At the GGA-PBEsol level, Cd3ZnSe3Te (Cm) (P = 4.5 GPa) shows a lowest zone-centre optic mode frequency (negative when imaginary) of 13.09 cm-1.

According to GGA-PBEsol, Ni3AgN (Pm-3m) (under biaxial strain of +3% in the (001) plane, other dimensions fixed) has a lowest zone-centre optic mode frequency (negative when imaginary) of 136.2 cm-1.

At the GGA-PBEsol level, BaAg2SnS4 (I222) shows a lowest zone-centre optic mode frequency (negative when imaginary) of 42.56 cm-1.

According to r2SCAN meta-GGA, CoAgSn4 (P4/mmm) (on the lattice of CoCuSn4) has a lowest zone-centre optic mode frequency (negative when imaginary) of 78.95 cm-1.

According to PET-OMat-S (machine-learned potential), Cd2Ge2AsP3 (C2) (uniaxially strained by -1% along [100]) has a lowest zone-centre optic mode frequency (negative when imaginary) of 56.20 cm-1.

At the GGA-PBEsol level, Ag2InGaSe4 (I-4) shows a lowest zone-centre optic mode frequency (negative when imaginary) of 25.20 cm-1, a directionally averaged lattice thermal conductivity κL at 300 K of 1.196 W/mK, a lattice thermal conductivity perpendicular to the c axis at 300 K of 1.239 W/mK, a κL,c(300 K) of 1.110 W/mK and a Tr(κL)/3 at 300 K with zero isotopic mass variance of 1.199 W/mK.

According to PET-MAD-S 1.6 (machine-learned potential), AgCu5 (P4/mmm) (at 10 GPa) has a lowest zone-centre optic mode frequency (negative when imaginary) of 96.13 cm-1.

According to HSE06 hybrid DFT, Sr4Zn (Pm-3m) (using the Sr4Ag cell parameters) has a lowest zone-centre optic mode frequency (negative when imaginary) of 36.63 cm-1.

According to SevenNet-0+D3(BJ) (machine-learned potential), ordered Cd0.5Hg0.5S (I-42d) has a lowest zone-centre optic mode frequency (negative when imaginary) of 26.59 cm-1.

According to r2SCAN meta-GGA, AuB (I4/mmm) (using the PtB cell parameters) has a lowest zone-centre optic mode frequency (negative when imaginary) of 47.26 cm-1.

According to DFT-LDA, PbBrI (R-3m) has a lowest zone-centre optic mode frequency (negative when imaginary) of 18.29 cm-1.

At the HSE06 hybrid DFT level, GaAlO3 (P21/m) (using the ScAlO3 cell parameters) shows a lowest zone-centre optic mode frequency (negative when imaginary) of 99.74 cm-1.

At the HISS level, Zr4N (Cmmm) shows a lowest zone-centre optic mode frequency (negative when imaginary) of 59.00 cm-1.

At the MACE-MPA-0 (machine-learned potential) level, Li5CuO4 (C2/m) (under biaxial strain of -1.5% in the (100) plane) shows a lowest zone-centre optic mode frequency (negative when imaginary) of 242.4 cm-1.

According to MACE-MPA-0 (machine-learned potential), EuIr2Ge2 (I4/mmm) (on the lattice of CaIr2Ge2) has a lowest zone-centre optic mode frequency (negative when imaginary) of 79.39 cm-1.

At the GGA-PBEsol level, WPtCu (P4/nmm) shows a lowest zone-centre optic mode frequency (negative when imaginary) of 53.42 cm-1, an e-ph resistivity at 300 K (I ∥ ab) of 8.708 micro-ohm cm, a c-axis ρe-ph at 300 K of 20.35 micro-ohm cm, an electron-phonon coupling constant λ of 0.258 and an electron mean free path at 300 K of 13.84 nm.